Calculated properties

C₂TaZr (P3m1), neutral zirconium on the tantalum site (site 1 of 3), 36-site supercell
functional: r2SCAN+SOC
density of states within about 0.4 eV of the Fermi level: 0.249 states/eV per atom

C₂GaNb₃ (P6₃/mmc), substitutional hafnium impurity at the niobium site (3-fold site), on 1 of 24 sublattice sites
functional: HSE06
density of states within about 0.4 eV of the Fermi level: 0.234 states/eV per atom

Cr₂Si₂Yb (I4/mmm), (100) slab, 5.6 Å thick
functional: PBEsol
remark: doubtful
density of states within about 0.2 eV of the Fermi level: 1.262 states/eV per atom
spin polarisation near the Fermi level: -10.45 %
largest spin moment on one atom: 2.064 μB

Au₂Mg₃Zr (Pmc2₁), (110) slab, 4.0 Å thick
functional: r²SCAN
remark: doubtful: it includes the strain energy of another functional's geometry
surface energy: 1.22 J/m²